First-principles data

Calculations on a surface Ir atom (bonded to 9 Ir, and to C of the adsorbate; 1.1 Å below the adsorbate-free surface's top heavy atom) beside intact adsorbed Pt(MeCp)Me3 on Ir(111)-(2×2)-O (θ = 1/4, fcc sites) (at a coverage of 0.98/nm²) with r2SCAN on r2SCAN+rVV10 geometries yield a Bader charge of Ir (ground state) of 0.04 e and a Bader charge of Ir (with the core hole, counting its charge) of -0.13 e.